Computed values

Within PBEsol, V3Fe2 [P4/mmm] is found to have a volume per atom of 11.6 Å³ per atom.